With optB88-vdW//rev-vdW-DF2, we obtain for the surface reaction SiCl3F* → SiCl2F* + Cl* on the Si-terminated MnP-type RhSi(011) surface (axes b < a < c) (remark: not checked against measurements) a reaction energy at infinite separation of the adsorbed species of -1.26 eV.

Calculations on the reaction O-H* + SnCl4 → O-SnCl3* + HCl on a-SiO2 with a surface OH coverage of 4.1 per nm² (A = 1.45 nm² per cell) with optB88-vdW//r2SCAN+rVV10 (remark: not checked against measurements; one patch of a glass that a learned potential made; the slab has a lower form) yield an energy change of reaction from isolated reactants to adsorbed products of -0.13 eV, an overall energy change of reaction from isolated reactants to isolated products of 0.17 eV and an energy of desorption of the volatile product of 0.30 eV.

With rev-vdW-DF2, we obtain for CHCHCC* → CHCC* + CH* on Ru(10-15) (remark: not checked against measurements) a reaction energy at infinite separation of the adsorbed species of -0.24 eV.

Calculations on the reaction AlH2(N(CH3)3)* → AlH(N(CH3)3)* + H* on Al-terminated γ-TiAl(110) with rev-vdW-DF2 (remark: this method puts whole depositions too far uphill) yield a reaction energy at infinite separation of the adsorbed species of -0.25 eV.

Calculations on *Mo(CH2CHCH2) + *O → *Mo(CH2CCH2) + *OH on Mo(111) with RPBE//rev-vdW-DF2 (remark: this method puts whole depositions too far uphill) yield a reaction energy at infinite separation of the adsorbed species of 0.55 eV.

With RPBE//rev-vdW-DF2, we obtain for the elementary step CH3CCHC(CH3)O* → CH3C(CH)O* + CH3C* on CoAl(110) with mixed Al/Co termination (remark: not checked against measurements) a reaction energy at infinite separation of the adsorbed species of -0.81 eV.

Calculations on the reaction HfCl4 → HfCl3* + Cl* at a full inhibitor layer of acetylacetone (enol) (bound by Hacac → C5H7O2* + ½ H2; 3.4 per nm²) on clean TiN(100) surface (A = 1.78 nm² per cell) with optB88-vdW//r2SCAN+rVV10 (remark: not checked against measurements) yield an energy change of reaction from isolated reactants to adsorbed products of 0.12 eV.

Calculations on the reaction SiHI2* → SiHI* + I* on Ni/Si-terminated NiSi(111) with RPBE//rev-vdW-DF2 (remark: not checked against measurements) yield a reaction energy at infinite separation of the adsorbed species of -0.78 eV.

Calculations on the reaction Cl* + AsH3 → AsH2* + HCl on Cl/Si(100)-(2×1) at one Cl per dimer atom (A = 1.18 nm² per cell) with HSE06-D3(BJ)//r2SCAN+rVV10 (remark: not checked against measurements) yield an overall energy change of reaction from isolated reactants to isolated products of 0.17 eV.

With optB88-vdW//rev-vdW-DF2, we obtain for CH3C(O)CHC(CH2)O(ads) → CH2C(O)CHC(CH2)O(ads) + H(ads) on the Pt(111) surface (remark: not checked against measurements) a reaction energy at infinite separation of the adsorbed species of 0.04 eV.

With optB88-vdW//rev-vdW-DF2, we obtain for the reaction SiH3Cl* → SiH2Cl* + H* on Si-terminated tetragonal MoSi2(112) precovered with 14.5 F per nm² (1.24 nm² cell) (remark: not checked against measurements; the surface itself rearranges; the layer rearranges into a higher form than its reference, and a lower one may exist; the layer has a lower arrangement that the search missed; may include a further rebuilding of the surface) a reaction energy at infinite separation of the adsorbed species of 0.03 eV.

Calculations on the reaction O-H* + MoCl5 → O-MoCl4* + HCl at a full inhibitor layer of acetylacetone (enol) (bound by Hacac + OH* → C5H7O2* + H2O; 3.0 per nm²), less one molecule per cell, on hydroxylated monoclinic ZrO2(-111), with 4.5 bridging OH per nm² (1.33 nm² cell) with optB88-vdW//r2SCAN+rVV10 (remark: not checked against measurements; the reference layer relaxed to a lower form) yield an energy change of reaction from isolated reactants to adsorbed products of -1.39 eV and an overall energy change of reaction from isolated reactants to isolated products of -1.46 eV.